Formula, Symmetry, Theory, Optical reflectivity R at 450 nm [%], Optical reflectivity R at 550 nm [%], Optical reflectivity R at 633 nm [%], Optical reflectivity R at 650 nm [%]
MgCu3Zn9, C2/m, r2SCAN meta-GGA, 73, 77, 79, 79